Computed values

According to PBEsol ΔSCF on r²SCAN+rVV10 geometries, a Si atom (in C4H15HfN2O3Si; bonded to H, O and 2 N) of the adsorbed product of the step Hf-O-H* + SiH(NMe2)3 → Hf-O-SiH(NMe2)2* + HNMe2 (earlier: HfCl4 binds at O-H and loses Cl as HCl, then H2O replaces the grafted group's Cl with OH, releasing HCl (three times)) on low-cristobalite SiO2 (101) facet terminated by single silanols at 4.9/nm² (surface coverage 0.61 nm⁻²) (remark: its lab check passed, but had no case like this; the product may have lower forms) has a core-level Si 2p3/2 binding energy (from the vacuum level of the adsorbate-free surface, calibrated to one measured line) of 107.03 eV and a core-level Si 2p3/2 binding-energy shift (relative to the substrate's own line) of -1.37 eV.
According to r²SCAN ΔSCF on r²SCAN+rVV10 geometries, a surface Si atom (bonded to H and 3 Si, and to Al of the adsorbate; 0.4 Å below the adsorbate-free surface's top heavy atom) beside intact adsorbed AlHMe2 on unpassivated silicon (100) in the p(2×2) tilted-dimer structure (surface coverage 0.85 nm⁻²) (remark: its lab check passed, but had no case like this; at best metastable, as a reacted form is lower) has a core-level Si 2p3/2 binding energy (from the vacuum level of the adsorbate-free surface, calibrated to one measured line) of 105.16 eV, a core-level Si 2p3/2 binding-energy shift (relative to the substrate's own line) of 0.91 eV, an initial-state part of the Si 2p3/2 shift (relative to the substrate's own line) of 0.85 eV and a final-state (screening) part of the Si 2p3/2 shift (relative to the substrate's own line) of 0.06 eV.
At the RPBE ΔSCF on r²SCAN+rVV10 geometries level, a surface Si atom (bonded to 3 Co, and to N of the adsorbate; 0.2 Å above the adsorbate-free surface's top heavy atom) beside intact adsorbed SiMe3(NMe2) on Si-terminated bare CoSi2(111) surface (outermost trilayer Si-Co-Si) (surface coverage 0.91 nm⁻²) (remark: its lab check passed, but had no case like this) shows a core-level Si 2p3/2 binding energy (from the Fermi level, calibrated to one measured line) of 99.40 eV and a core-level Si 2p3/2 binding-energy shift (relative to the substrate's own line) of -0.10 eV.
According to RPBE ΔSCF on r²SCAN+rVV10 geometries, a surface Si atom (bonded to 4 Ni and Si, and to C of the adsorbate; level with the adsorbate-free surface's top heavy atom) beside intact adsorbed acetic acid on bare (010) surface of NiSi (space group Pnma, b < a and b < c) (surface coverage 0.89 nm⁻²) (remark: its lab check passed, but had no case like this; the thin slab distorts; the surface is metastable, as it has a lower form; at best metastable, as a reacted form is lower) has a core-level Si 2p3/2 binding energy (from the Fermi level, calibrated to one measured line) of 99.29 eV and a core-level Si 2p3/2 binding-energy shift (relative to the substrate's own line) of -0.39 eV.